First-principles data

HSE06 run on interstitial O near the interface of Si4O5N2 on Si(001), 0.9 Å into the Si from interface 2, bonded to 2 Si at charge 0 (remark: one site in one model) finished: net spin moment, q = 0 = 0.00 μB, nearest-neighbor distance of the O atom, to Si, charge state 0 = 1.614 angstrom, Q(O) from IAO analysis, charge state 0 = -0.90 e
HSE06 run on oxygen vacancy (V_O) close to the interface between amorphous Al2O3 and amorphous InGaZn4O7, 3.0 Å into the amorphous Al2O3 from interface 1, at a site bonded to 3 Al (remark: one site in one model) finished: net spin moment, q = +1 = 1 μB, d_min(Al–Al) across the vacancy, q = +1 = 2.75 angstrom, maximum on-site spin moment from Hirshfeld partitioning, on Al, charge state +1 = 0.32 μB
HSE06 run on oxygen vacancy (V_O) close to the interface between amorphous Al2O3 and amorphous In3GaZn2O8, 5.2 Å into the amorphous Al2O3 from interface 2, at a site bonded to 3 Al (remark: one site in one model) finished: net spin moment, q = +1 = 1 μB, d_min(Al–Al) across the vacancy, q = +1 = 3.07 angstrom, maximum on-site spin moment from Hirshfeld partitioning, on Al, charge state +1 = 0.31 μB
HSE06 run on Si dangling bond (backed by three O) with added Cl near the interface of SiO2 on Si0.75Ge0.25(110) strained to Si, 4.3 Å into the amorphous SiO2 from interface 2 (remark: one site in one model) finished: net spin moment, q = 0 = 0.00 μB, nearest-neighbor distance of the Cl atom, to Si, charge state 0 = 2.005 angstrom, Q(Cl) from IAO analysis, charge state 0 = -0.27 e
HSE06 run on interstitial H near the interface of SiO2 on Si(110), 5.2 Å into the amorphous SiO2 from interface 2, bonded to 1 O at charge +1, bonded to 1 Si at charge -1 (remark: one site in one model; its depth differs with its charge) finished: net spin moment, q = +1 = 0.00 μB, nearest-neighbor distance of the H atom, to O, charge state +1 = 0.997 angstrom, Q(H) from IAO analysis, charge state +1 = 0.43 e
HSE06 run on O vacancy with added F near the interface of Al2O3 on As-terminated In0.5Ga0.5As(001), 1.0 Å into the amorphous Al2O3 from interface 1, the upper As-terminated (001) face of In0.5Ga0.5As against Al2O3 (remark: one site in one model) finished: net spin moment, q = +1 = 0.00 μB, nearest-neighbor distance of the F atom, to Al, charge state +1 = 1.804 angstrom, Q(F) from IAO analysis, charge state +1 = -0.49 e
HSE06 run on V_S defect in a suspended 1T-PtS2 monolayer (remark: such sites, shapes and spins missed their lab check) finished: total magnetic moment (spin only) in charge state +1 = 1 μB, total magnetic moment (spin only) in charge state 0 = 0.0 μB, total magnetic moment (spin only) in charge state -1 = 1 μB
r²SCAN run on one additional Mo atom in an amorphous SiOₓ network with x = 1.5, charge +1, mean over cells (remark: the glass is a bond-switching model) finished: total magnetisation at the starting point of the migration path = 3 μB, shortest interatomic distance to Mo in the initial state of migration = 2.20 angstrom, glass strain energy at the initial minimum of the migration path = 1.81 eV
HSE06 run on C interstitial near the SiO2/4H-SiC(11-20) interface, 6.4 Å into the 4H-SiC from interface 1, bonded to 1 C + 2 Si at charge +2, bonded to 1 C + 3 Si at charge -2 (remark: one site in one model) finished: net spin moment, q = +1 = 1 μB, shortest bond distance from the C atom, to a neighboring C, charge state +1 = 1.308 angstrom, Q(C) from IAO analysis, charge state +1 = -0.49 e, maximum on-site spin moment from Hirshfeld partitioning, on C, charge state +1 = 0.31 μB
HSE06 run on chromium adatom on a free-standing trigonal-prismatic (2H) MoSe2 monolayer (remark: such sites, shapes and spins missed their lab check) finished: total magnetic moment (spin only) in charge state +1 = 5 μB, distance from Cr to the nearest Se atom, charge state q = +1 = 2.58 angstrom, z(Cr) − z(outer atomic plane), charge state q = +1 = 1.69 angstrom, net Bader charge of Cr in the +1 charge state = 0.82 e, total magnetic moment (spin only) in charge state 0 = 6 μB, distance from Cr to the nearest Se atom, charge state q = 0 = 2.64 angstrom
HSE06 run on interstitial H near the interface of amorphous HfO2 on amorphous InGa3Zn2O8, 3.8 Å into the amorphous HfO2 from interface 2, bonded to 1 O at charge +1, bonded to 3 Hf at charge -1 (remark: one site in one model) finished: net spin moment, q = 0 = 1 μB, nearest-neighbor distance of the H atom, to Hf, charge state 0 = 2.272 angstrom, Q(H) from IAO analysis, charge state 0 = 0.01 e, maximum on-site spin moment from Hirshfeld partitioning, on H, charge state 0 = 0.40 μB
HSE06 run on near-interface Sn_Ga plus H in an a-Al2O3/a-InGaZnO4 stack, 6.9 Å into the amorphous InGaZnO4 from interface 1 (remark: one site in one model) finished: net spin moment, q = +2 = 0.00 μB
HSE06 run on Cr_Te defect in a free-standing 2H-MoTe2 monolayer (remark: such sites, shapes and spins missed their lab check) finished: total magnetic moment (spin only) in charge state +1 = 5 μB, distance from Cr to the nearest Mo atom, charge state q = +1 = 2.87 angstrom, net Bader charge of Cr in the +1 charge state = 0.56 e, distance from Cr to the nearest Mo atom, charge state q = 0 = 2.76 angstrom, net Bader charge of Cr in the 0 charge state = 0.54 e
HSE06 run on free-standing hexagonal BN monolayer with one N atom replaced by B (remark: such sites, shapes and spins missed their lab check) finished: total magnetic moment (spin only) in charge state +1 = 1 μB, total magnetic moment (spin only) in charge state 0 = 0.0 μB, total magnetic moment (spin only) in charge state -1 = 1 μB
HSE06 run on Zn_W defect in a free-standing 2H-WS2 monolayer (remark: the spin is unsure; such sites, shapes and spins missed their lab check) finished: total magnetic moment (spin only) in charge state -1 = 3 μB
HSE06 run on N vacancy near the SiO2/Si3N4 interface, 3.6 Å into the amorphous Si3N4 from interface 2, at a site bonded to 3 Si (remark: one site in one model) finished: net spin moment, q = 0 = 1 μB, d_min(Si–Si) across the vacancy, q = 0 = 3.32 angstrom, maximum on-site spin moment from Hirshfeld partitioning, on Si, charge state 0 = 0.53 μB